r2SCAN+rVV10 run on Zr3Y2Ge4 (Pnma, no. 62) finished: volume = 20.9 Å³ per atom